First-principles data

formula & symmetry & system & theory & off-center displacement of Cl [Å] \\
\hline
ruthenium & P6$_{3}$/mmc, no. 194 & interstitial-substitutional C-Cl pair, with Cl replacing Ru and displaced from the ideal lattice site,, 96-site supercell, 2.46 Å apart, sharing no host neighbours, C beside 5 Ru, Cl beside 3 Ru & DFT-r2SCAN & 0.65 \\